DFT results

Fe2Pd5 (space group C2/c) by EAM (force field) -> V/N 14.0 A^3/atom
In2Al4As5Bi (space group No. 156) by HSE06 -> V/N 26.0 A^3/atom
WZ GaAs by r2SCAN+D4 -> onset of the high-absorption region (α ≥ 10/μm) 2.444 eV, reflectance (589 nm) 34.32 %, index of refraction at 589 nm 3.815, imaginary part of the refractive index at 589 nm 0.219, index of refraction at 193 nm 1.395, imaginary part of the refractive index at 193 nm 2.859; vs measured: GaAs (F-43m): refractive index = 3.6 (at 1-2 THz)
MgSn3C (space group No. 221) by r²SCAN -> mass density 5.944 g/cc, average nearest-neighbor distance 2.591 Å, cell parameter a 4.786 Å, average distance from the Sn site to its 2 nearest neighbors 2.393 Å
Y4Pt3Ga (space group Pmm2), -1% biaxial strain in the (001) plane by r²SCAN -> cell parameter a 3.778 Å, b 4.370 Å, c lattice constant 10.80 Å, mass density 9.409 g/cc, average nearest-neighbor distance 2.870 Å, d_min(Ga–first shell) 2.748 Å
Mn6FeInO2 (space group No. 225) by HSE06 -> calculated energy band gap 0.00 eV
Hg2Cd4S3Se3 (space group P3m1), +0.8% biaxial strain in the (0001) plane by HSE06 -> calculated direct gap Eg,dir 0.965 eV, total energy per atom referenced to zero strain 0.865 meV/atom, half-trace of the in-plane stress tensor (compression negative) 0.747 GPa
TlLi2BiCl6 (space group No. 148) by PBEsol -> average electron effective mass 0.74 mₑ
Ta3Nb5 (space group No. 155) by PBEsol -> electronic DOS in a window of about ±0.2 eV centered on the Fermi energy 1.399 states/eV per atom
LaPdCuZn (space group No. 160) by PET-OMat-S (machine-learned potential) -> V/N 20.4 A^3/atom
LaPd4Zn (space group Cmmm) by r²SCAN -> electronic DOS in a window of about ±0.2 eV centered on the Fermi energy 0.329 states/eV per atom
TiMnSe4 (space group C2/m) by rVV10 -> lowest ω_opt(Γ) (< 0 if imaginary) -46.33 cm^-1